DFT results

Within r2SCAN, CoSb2O6 [P42/mnm] is found to have a ΔH$_{f}$ of -1.5 eV/atom.